Simulation summary

compound  space group  method  result
β-Tl4CrI6  -  r2SCAN+U+rVV10  mean Bader basin volume (Tl) 30.8 Å³; mean Bader basin volume (Cr) 14.2 Å³; mean Bader basin volume (I) 43.4 Å³
(N2H6)(C2O2N8)  P-1  r2SCAN+rVV10  mean Bader basin volume (C) 6.5 Å³; mean Bader basin volume (H) 2.1 Å³; mean Bader basin volume (O) 15.3 Å³; mean Bader basin volume (N) 11.4 Å³
monoclinic Hf2Ni6Pt  C2/m, no. 12  r²SCAN  mean Bader basin volume (Hf) 13.0 Å³; mean Bader basin volume (Ni) 12.4 Å³; mean Bader basin volume (Pt) 18.1 Å³
monoclinic Ba2AgBiO6  C2/m, no. 12  r²SCAN  mean Bader basin volume (Ag) 14.1 Å³; mean Bader basin volume (Ba) 23.2 Å³; mean Bader basin volume (Bi) 12.7 Å³; mean Bader basin volume (O) 13.9 Å³
tetragonal Hf2GaSb3  P-4m2, no. 115  r²SCAN  mean Bader basin volume (Hf) 15.4 Å³; mean Bader basin volume (Ga) 18.6 Å³; mean Bader basin volume (Sb) 27.8 Å³
rhombohedral NbTe2  R-3m, no. 166  r2SCAN+rVV10  mean Bader basin volume (Nb) 16.0 Å³; mean Bader basin volume (Te) 33.2 Å³
orthorhombic Sc3Mn2RuGe3  Amm2, no. 38  r²SCAN  mean Bader basin volume (Sc) 11.3 Å³; mean Bader basin volume (Mn) 14.9 Å³; mean Bader basin volume (Ru) 20.8 Å³; mean Bader basin volume (Ge) 22.9 Å³
L12 Pt3Sn  -  r²SCAN  mean Bader basin volume (Pt) 17.2 Å³; mean Bader basin volume (Sn) 13.5 Å³
triclinic Li2PbPuBr8  P-1, no. 2  r2SCAN+U  mean Bader basin volume (Li) 4.0 Å³; mean Bader basin volume (Pb) 26.0 Å³; mean Bader basin volume (Pu) 19.4 Å³; mean Bader basin volume (Br) 42.1 Å³
τ-boride Ti3Ni20B6  -  r²SCAN  mean Bader basin volume (Ti) 9.0 Å³; mean Bader basin volume (Ni) 10.7 Å³; mean Bader basin volume (B) 7.2 Å³
HfTiAs2  P-3m1  r²SCAN  mean Bader basin volume (Hf) 14.2 Å³; mean Bader basin volume (Ti) 10.7 Å³; mean Bader basin volume (As) 25.5 Å³
monoclinic MgNi2As2  C2/m, no. 12  r²SCAN  mean Bader basin volume (Mg) 6.8 Å³; mean Bader basin volume (Ni) 14.2 Å³; mean Bader basin volume (As) 20.8 Å³
rhombohedral La2CoPtO6  R-3, no. 148  r2SCAN+U  mean Bader basin volume (La) 17.7 Å³; mean Bader basin volume (Co) 8.4 Å³; mean Bader basin volume (Pt) 12.0 Å³; mean Bader basin volume (O) 11.6 Å³
tetragonal Y3Co2In  P4/mmm, no. 123  r²SCAN  mean Bader basin volume (Y) 16.7 Å³; mean Bader basin volume (Co) 24.6 Å³; mean Bader basin volume (In) 32.6 Å³
monoclinic CrSiF6·4H2O  P21/c, no. 14  r2SCAN+U+rVV10  mean Bader basin volume (Cr) 10.8 Å³; mean Bader basin volume (H) 1.6 Å³; mean Bader basin volume (Si) 2.3 Å³; mean Bader basin volume (O) 16.6 Å³; mean Bader basin volume (F) 14.0 Å³
tetragonal Sr2LaAu2  P4/mbm, no. 127  r²SCAN  mean Bader basin volume (Sr) 21.3 Å³; mean Bader basin volume (La) 36.1 Å³; mean Bader basin volume (Au) 38.8 Å³